{"formula": "Pb2SnTiO6", "sg": "R3m, #160", "xc": "LAK", "volume per atom [A^3/atom]": 13.3}
{"formula": "Sr2ZrRuO6", "sg": "C2/m, #12", "case": "-1.5% axial strain in the [100] direction", "xc": "GGA-PBEsol", "volume per atom [A^3/atom]": 12.7}